DFT results

1. tetragonal PuNTe (P4/nmm), +3% isotropic strain within the (001) plane: hybrid DFT (HSE06) net magnetization 1.1 μB per atom
2. tetragonal Hf2NbGa2 (P4/mbm): DFT-PBEsol density of states N(E) averaged over approximately E_F ± 0.2 eV 0.848 states/eV per atom, G_Hill 88.65 GPa, Young's modulus (Voigt–Reuss–Hill average) 221.2 GPa, elastic modulus C11 260.8 GPa, elastic modulus C12 92.22 GPa, elastic modulus C13 101.6 GPa
3. monoclinic Fe3Au8 (C2/m): AM05 net magnetization 0.9 μB per atom
4. trigonal CsPbInCl6 (P312): mBJ (remark: doubtful) m_e* 3.44 m_e